Computed values

Within r2SCAN with HSE06 band edges, a bismuth vacancy (V$_\text{Bi}$) in alpha-bismuth orthotantalate (in the growth environment that most promotes this defect) is found to have a midgap formation energy of 1.66 eV.
Cadmium at the silver position (Cd$_\text{Ag}$) in 3R-AgRhO$_2$ (in the growth environment that most promotes this defect) was studied in r2SCAN with HSE06 band edges (remark: further charges may be stable), where its midgap formation energy equals 1.26 eV.